First-principles data

We ran RPBE on interstitial F at the prismatic ⟨a⟩ edge dislocation in hexagonal Co in #194 (dislocation with 1/3⟨11-20⟩ Burgers vector on the (11̄00) slip plane, line sense along [0001], supercell length 8.2 Å per defect along the line) (remark: the same calculation in r2SCAN missed its lab check in other metals; an electronic state is unsure) and found that its defect–dislocation interaction energy, with attraction counted as positive is 2.25 eV.
When a Vac_O center in monoclinic ZrO₂ in #14 (at the O site with 3 Zr neighbors (average distance 2.09 Å), spin moment 0 μB in the +2 charge state and 1 μB in the +1 charge state) is calculated with DFT (r2SCAN) (remark: this method missed its lab check), the transition level ε(+2/+1) measured from the VBM is 2.86 eV and the transition level ε(+2/+1) measured down from the CBM is 1.29 eV.
When gaseous VBr4 (name: vanadium tetrabromide) is calculated with ωB97X-D3(BJ), the ZPVE is 0.115 eV, the lowest harmonic vibrational frequency is 52 cm-1 and the largest harmonic wavenumber is 426 cm-1.
We ran r2SCAN + spin-orbit coupling on MoSi2-type Ti₂Pd in #139 (relaxed using the r2SCAN functional) and found that its product of bulk resistivity and electron mean free path for current along a, with constant mean free path is 10.1 ×10⁻¹⁶ Ω m², its ρλ along the c axis at constant λ is 14.3 ×10⁻¹⁶ Ω m² and its ρλ product (constant mean free path, from the direction-averaged conductivity) is 11.2 ×10⁻¹⁶ Ω m².
We ran DFT (PBEsol) on antipolar o-ZrO₂ (Pbca) doped with 12.5 cat.% Ta and with N on 6.25% of the anion sites (0 GPa, Zr₂₈Ta₄O₆₀N₄ quasirandom supercell, single configuration) (remark: not checked against measurements) and found that its shortest lattice parameter of the pseudocubic cell is 5.002 Å, its intermediate pseudo-cubic cell parameter is 5.063 Å and its largest of the three pseudocubic cell lengths is 5.230 Å.
When gaseous WBr5 (name: tungsten pentabromide) is calculated with ωB97M-V//ωB97X-D3(BJ) (remark: not checked against measurements), the adiabatic ionization energy is 8.56 eV, the VEA is 3.47 eV, the AEA is 3.73 eV and the vertical electron detachment energy of the anion is 3.84 eV.
When gaseous Hf(NEt2) (name: (diethylamido)hafnium) is calculated with CCSD(T)//ωB97X-D3(BJ) (remark: not checked against measurements; spin-contaminated), the vertical IE is 5.91 eV and the adiabatic ionization energy is 5.82 eV.
We ran optB86b-vdW on an antiparallel CdBr₂/InSe heterobilayer with AbbA BaC stacking (CdBr₂ on top) (stacking order: bottom → top, anions: uppercase, in-plane lattices: strained to match) (remark: not checked against measurements) and found that its ΔV (top vacuum − bottom vacuum) is 60.4 mV, its rigid-layer shear (C) mode frequency is 12.5 cm-1 and its interlayer breathing mode frequency in the rigid-layer approximation is 25.1 cm-1.